DFT results

Task: estimate the r2SCAN+rVV10 result for Pd6Ge2Te [P-62c].
Answer: modulus of rigidity (G) 27 GPa and Young's modulus (Y) 77 GPa